First-principles data

DFT-r2SCAN run on NbB2 (niobium diboride) [No. 194] finished: compression modulus = 275 GPa
PET-OMAD-S (machine-learned potential) run on PdCuZn4 [No. 12] finished: compression modulus = 123 GPa
MACE-MPA-0 (machine-learned potential) run on ScAu2Sn [No. 166] finished: compression modulus = 92 GPa
DFT-PBEsol run on V2CrIr9 [No. 123] finished: compression modulus = 351 GPa
MACE-MPA-0 (machine-learned potential) run on Fe3RuNi8 [No. 12] finished: compression modulus = 209 GPa
DFT-r2SCAN run on PbB2HfO6 [No. 148] finished: compression modulus = 118 GPa
DFT-PBEsol run on V2PdNi3 [No. 123] finished: compression modulus = 224 GPa
DFT-r2SCAN run on Fe3Pt12Cu [P4/mmm] (remark: not the ground state) finished: compression modulus = 247 GPa
PET-OMAD-S (machine-learned potential) run on CdHg4S5 [No. 82] finished: compression modulus = 59 GPa
MACE-MPA-0 (machine-learned potential) run on BaYLiTe3 [No. 11] finished: compression modulus = 30 GPa
PET-OMat-S (machine-learned potential) run on Mn2Zn3Al3 [No. 47] finished: compression modulus = 96 GPa
MACE-MPA-0 (machine-learned potential) run on TaWMo4CuIr [Pmm2] finished: compression modulus = 270 GPa
MACE-MPA-0 (machine-learned potential) run on Mg4Sc5Ni [P4/mmm] finished: compression modulus = 52 GPa
CHGNet 0.3.0 (machine-learned potential) run on TiTaO4 [I-4m2] finished: compression modulus = 114 GPa
MACE-MPA-0 (machine-learned potential) run on Cu2CdSnSeTe3 [P1] finished: compression modulus = 42 GPa
DFT-r2SCAN run on MnIrCoSn [No. 216] finished: compression modulus = 182 GPa
DFT-PBEsol run on In2Sc3AlN6 [No. 6] finished: compression modulus = 205 GPa
SevenNet-0 (machine-learned potential) run on Ag2CdGeSe2Te2 [No. 42] finished: compression modulus = 40 GPa
DFT-PBEsol run on Hf2Pd2GaBi [P-4m2] finished: compression modulus = 132 GPa
DFT-HSE06 run on Sc4Ag2CuAl [R-3m] finished: compression modulus = 85 GPa
SevenNet-0 (machine-learned potential) run on LiFeSe2 [P63mc] finished: compression modulus = 56 GPa
DFT-PBEsol run on BaAl2HfO6 [No. 148] finished: compression modulus = 115 GPa
MACE-MPA-0 (machine-learned potential) run on A15 Mo3Ge [No. 223] finished: compression modulus = 269 GPa
PET-OMat-S (machine-learned potential) run on Ag5Pd3 [No. 38] finished: compression modulus = 111 GPa
PET-OMAD-S (machine-learned potential) run on PbSn2Se2Te [P3m1] finished: compression modulus = 47 GPa
DFT-r2SCAN run on Cs2ScCl5 [P4/mmm] finished: compression modulus = 13 GPa
MACE-MPA-0 (machine-learned potential) run on Mn4Fe8NiPd [No. 5] finished: compression modulus = 118 GPa
SevenNet-l3i5 (machine-learned potential) run on Hf3Mn2Ag [No. 123] finished: compression modulus = 149 GPa
DFT-r2SCAN run on W2RuPd2Si4 [No. 156], on the lattice of W2RuNi2Si4 finished: compression modulus = 292 GPa
DFT-r2SCAN run on Bi [I4/mmm] finished: compression modulus = 55 GPa; vs lab value: Bi (R-3m): bulk modulus 31.5 GPa (298 K, isothermal)
DFT-PBEsol run on CaLaNi2Si4 [Amm2] finished: compression modulus = 110 GPa
DFT-r2SCAN run on ZrMnRhGe [No. 216] finished: compression modulus = 197 GPa